Task: estimate the r2SCAN+U result for Sr2FeHfO6 (P4/mmm).
Answer: ε_2 at 0.5 eV excluding the intraband (Drude) term 2.8, ε_2 at 0.75 eV excluding the intraband (Drude) term 3.3, ε_2 at 1 eV excluding the intraband (Drude) term 2.2, ε_2 at 1.25 eV excluding the intraband (Drude) term 0.97, ε_2 at 1.5 eV excluding the intraband (Drude) term 1.2 and ε_2 at 2 eV excluding the intraband (Drude) term 1.7

Task: estimate the r2SCAN with spin–orbit coupling result for ZrInCuS3 (P2_1/m).
Answer: spin-splitting energy ΔE (VB) 0.00 meV, valence-band spin-splitting coefficient α 0.00 eV Å, conduction-band spin splitting 0.00 meV and linear spin-splitting coefficient of the conduction band 0.00 eV Å

Task: estimate the DFT (r2SCAN) result for PuMnLi2Se4 (P2/m).
Answer: manganese site moment 4.36 Bohr magnetons and plutonium site moment 4.37 Bohr magnetons

Q: What does DFT (r2SCAN) give for Al2ZnHf6 (P-62m)?
A: The average QTAIM atomic volume of Hf is 19.0 Å³, the average QTAIM atomic volume of Zn is 21.0 Å³ and the average QTAIM atomic volume of Al is 22.5 Å³.